Calculated properties

formula  theory  remark  result
As-doped a-Ti0.50(Si,Ge)0.50/Si0.5Ge0.5 interface (sample 7, dopant on Si site 8 of the film, next to 3 Ti, 1 Ge and 1 Si)  HSE06+SOC  -  bulk-to-site segregation energy -1.42 eV; electron SBH shift -0.107 eV
Sb jump along Si(0)–Si(II)–O in model C of a thick interface between Si(001) and SiO2 (case 30, Si–Si distance 2.33 Å, Si–O–Si angle 141°)  hybrid DFT (HSE06)  -  defect formation energy relative to the atom in c-Si 3.44 eV; hop reaction energy (EFS − EIS) -0.0735 eV; hopping barrier 1.48 eV
S_Si at the a-Ti0.50Si0.50/Si contact (sample 26, plane 1, site 1, neighbours: 3 Ti, 3 Si)  a tunnelling model on r2SCAN (VASP, relaxed)  -  log₁₀[ρc/(Ω cm²)] -9.33
Σ5(310) grain boundary in Co with P at interstitial site 1 and B at interstitial site 3  r2SCAN (our DFT code)  -  segregation energy normalized by the number of defects -1.64 eV; grain-boundary energy γGB -1.25 J/m^2
N hopping along Si³⁺-B(for O)-Si⁴⁺ at a thick Si(001)/SiO2 interface, model B (across 33: Si-O-Si 173°) at +5.0% strain  PET-MAD (a learned potential)  -  hop reaction energy (EFS − EIS) -0.263 eV; hopping barrier 1.80 eV
S-decorated Ru (10-12) grain boundary (interstitial site 1 + loose and tight substitutional sites)  PET-MAD (a learned potential)  -  segregation energy normalized by the number of defects -0.947 eV; grain-boundary energy γGB -1.91 J/m^2; excess volume ΔV/A 3.84 Å
a (20-21) grain boundary in Ru with C for its tight atom  PET-MAD (a learned potential)  -  segregation energy normalized by the number of defects -0.0246 eV; grain-boundary energy γGB 0.807 J/m^2; excess volume ΔV/A 0.442 Å
Sb for Si in plane 1 (site 1, with 2 Ti and 3 Si as neighbours) at a contact of amorphous Ti0.33Si0.67 on Si, sample 1  PET-MAD (a learned potential, unrelaxed)  -  bulk-to-site segregation energy -0.123 eV
O-doped Mo Σ13(134) GB (interstitial site 3)  PET-MAD (a learned potential)  -  segregation energy normalized by the number of defects -2.13 eV; excess volume ΔV/A 0.402 Å
oxygen on Ag(111) at +10% strain  PET-MAD (a learned potential)  -  E_ads(O) at 1/4 ML -2.10 eV; adsorption energy of oxygen on increasing the coverage from 1/4 to 1/2 ML -1.10 eV; differential O adsorption energy from 1/2 to 1 ML 0.824 eV; O–surface stretching frequency at 1/4 ML 228 cm^-1
S hopping along Si²⁺-O-Ge(for Si⁴⁺) at a Si(001)/SiO2 interface, model A (across 15: Si-O-Si 142°)  hybrid DFT (HSE06)  -  defect formation energy relative to the atom in c-Si 1.15 eV; hop reaction energy (EFS − EIS) -0.183 eV
the insertion of SnHCl into H3Sn-NH2  CCSD(T) (PySCF, jul-cc-pV(D+d)Z)  -  precursor complex binding energy 102.45 kJ mol⁻¹; insertion barrier height -2.91 kJ mol⁻¹; E(products) − E(reactants) -88.33 kJ mol⁻¹
Si hopping along C(for Si³⁺)-O-Si⁴⁺ at a Si(001)/SiO2 interface, model A (across 5: Si-O-Si 134°)  HSE06 (VASP, on relaxed structures, arrangements: 3)  -  defect formation energy relative to the atom in c-Si 1.71 eV; hop reaction energy (EFS − EIS) 1.27 eV
O adlayer on a monolayer Ir film on Os(0001) under an imposed strain of -3%  r2SCAN (VASP, free layers: 2, k points: 12, layers: 4, spin orbit: False)  -  E_ads(O) at 1/4 ML -1.49 eV; adsorption energy of oxygen on increasing the coverage from 1/4 to 1/2 ML -1.20 eV; change in work function at a coverage of 1/4 monolayer 0.47 eV; O–surface stretching frequency at 1/4 ML 520 cm^-1
carbon-decorated Σ11(332) boundary in copper (interstitial site no. 1, supercell of 2 base cells)  r2SCAN (our DFT code, on a learned potential's structure, coarse mesh)  -  segregation energy normalized by the number of defects -1.03 eV
oxygen adlayer on an Ir(111) slab strained by +3%  PET-MAD (a learned potential)  -  E_ads(O) at 1/4 ML -3.00 eV; adsorption energy of oxygen on increasing the coverage from 1/4 to 1/2 ML -2.29 eV; differential O adsorption energy from 1/2 to 1 ML -1.16 eV; O–surface stretching frequency at 1/4 ML 437 cm^-1
Σ19(116) Mo GB (variant 2) with C_i at site 1  PET-MAD (a learned potential)  -  segregation energy normalized by the number of defects -1.38 eV; grain-boundary energy γGB 1.35 J/m^2; excess volume ΔV/A 0.277 Å
B diffusion via the O–Si⁴⁺–O path around site 5 (∠Si–O–Si = 124° and 117°) in Si(111)/SiO2 interface model A at a strain of -3.0%  PET-MAD (a learned potential)  -  defect formation energy relative to the atom in c-Si 2.30 eV; hop reaction energy (EFS − EIS) -0.446 eV
O adsorbed on monolayer Ti on Hf(0001)  BEEF-vdW (VASP)  -  E_ads(O) at 1/4 ML -6.02 eV; change in work function at a coverage of 1/4 monolayer 0.03 eV; O–surface stretching frequency at 1/4 ML 423 cm^-1
Σ11(332) grain boundary in Ir with substitutional S at the loose site and substitutional Cl at the tight site  PET-MAD (a learned potential)  -  segregation energy normalized by the number of defects -1.71 eV; excess volume ΔV/A 1.19 Å
C migration along the Si⁰-Si¹⁺-O path at the Si(111)/SiO2 interface (model A, entry 77: Si-Si bond length 2.44 Å, Si-O-Si bond angle 151°) under -6.0% strain  PET-MAD (a learned potential)  -  hop reaction energy (EFS − EIS) 2.44 eV; hopping barrier 2.61 eV
atomic oxygen on a Re monolayer on Rh/Re(0001)  r2SCAN (our DFT code, four layers)  -  E_ads(O) at 1/4 ML -3.84 eV; adsorption energy of oxygen on increasing the coverage from 1/4 to 1/2 ML -3.63 eV; differential O adsorption energy from 1/2 to 1 ML -3.36 eV; change in work function at a coverage of 1/4 monolayer -0.17 eV
O2 on O-covered Os(0001) (θO = 1/2 ML) at a strain of -3%  BEEF-vdW (Quantum ESPRESSO)  may be unconverged  Φ before O2 adsorption 6.08 eV
a (10-11) grain boundary in Ru with C in hole 1 and O in hole 3  DFT (r2SCAN)  -  segregation energy normalized by the number of defects -0.869 eV; grain-boundary energy γGB -1.54 J/m^2; excess volume ΔV/A 1.25 Å; specific resistance AR 1.209 fΩ m²
oxygen on a monolayer of V on Os on Ni(111) at +4% strain  PET-MAD (a learned potential)  -  E_ads(O) at 1/4 ML -6.07 eV; adsorption energy of oxygen on increasing the coverage from 1/4 to 1/2 ML -5.58 eV; differential O adsorption energy from 1/2 to 1 ML -4.43 eV; O–surface stretching frequency at 1/4 ML 572 cm^-1
Ru (10-11) GB with C_i (site 1) + S_Ru (tight site)  PET-MAD (a learned potential)  -  segregation energy normalized by the number of defects -0.233 eV; grain-boundary energy γGB -0.169 J/m^2; excess volume ΔV/A 1.32 Å
Σ = 13 (134) molybdenum grain boundary with S inserted in cavity 1 and a second S in place of the loosely packed Mo atom  LDA (SIESTA, on a learned potential's structure, single-ζ)  -  specific resistance AR 1.133 fΩ m²
a Σ5(310) grain boundary in W with F for its roomy atom  PET-MAD (a learned potential)  -  segregation energy normalized by the number of defects -3.75 eV; excess volume ΔV/A 0.906 Å
O2 on bare Au_ML/Hf(0001)  PET-MAD (a learned potential)  -  energy barrier for O2 dissociation 0.00 eV; adsorption energy of dissociatively adsorbed O2 -9.62 eV
Σ9(221) grain boundary in Cu with C in hole 1 and C for its roomy atom and S for its tight atom  r2SCAN (CP2K, on a learned potential's structure)  -  specific resistance AR 1.353 fΩ m²
O adsorbed on monolayer Ni on Cu(111)  BEEF-vdW (Quantum ESPRESSO, free layers: 2, k points: 12, layers: 4)  -  E_ads(O) at 1/4 ML -2.58 eV; adsorption energy of oxygen on increasing the coverage from 1/4 to 1/2 ML -1.53 eV; differential O adsorption energy from 1/2 to 1 ML -0.14 eV; change in work function at a coverage of 1/4 monolayer 0.69 eV
oxygen on a -4.9% strained vanadium (110) surface with a layer of nickel just beneath the top atomic layer  PET-MAD (a learned potential)  -  E_ads(O) at 1/4 ML -5.99 eV; adsorption energy of oxygen on increasing the coverage from 1/4 to 1/2 ML -5.42 eV; differential O adsorption energy from 1/2 to 1 ML -4.07 eV; O–surface stretching frequency at 1/4 ML 513 cm^-1